{"formula": "MgCaS2", "sg": "No. 141", "xc": "r²SCAN", "net spin moment [μ_B/atom]": 0.00}
{"formula": "zinc germanium nitride (100)", "sg": "No. 115", "xc": "r²SCAN", "surface formation energy [J m⁻²]": 2.23}